Calculated properties

Crystal, Space group, System, Method, Average nearest-neighbor distance [Å], Slab thickness d between the centres of the outermost atoms [Å], Shortest interatomic contact [Å]
NiSi2, Fm-3m, "(111) surface, 9.3 Å film", PBEsol, 2.307, 7.539, 2.295
SnP, I4mm, "(110) surface, 10.8 Å film", PBEsol, 2.623, 8.107, 2.609
AgAl, P-6m2, "(11-20) surface, 8.8 Å film", PBEsol, 2.676, 7.153, 2.639
CdBiO2Br(010) surface, No. 11, 4.2 Å film, PBEsol, 2.205, 2.954, 2.070
SnGeO4(001) surface, No. 13, 10.1 Å film, PBE, 1.909, 9.564, 1.800
elemental gallium (Ga), No. 64, "(010) surface plane, 19.1 Å film", PBEsol, 2.565, 17.46, 2.520
tetrataenite (NiFe), -, "(101) surface plane, 16.5 Å film", PBE, 2.492, 14.35, 2.473
GaAl4Sb5, R3m, "(11-20) surface, 8.8 Å film", PBE, 2.684, 7.219, 2.670